Simulation summary

* Se at the Σ9 symmetric tilt boundary with GB plane (114) and tilt axis [11̄0] in bcc Mo, solute coverage of one atom per 0.84 nm²: r2SCAN meta-GGA (remark: not checked against measurements) free surface segregation energy E_seg (bulk Mo substitutional reference, most stable site on either fracture surface, exothermic negative) -4.83 eV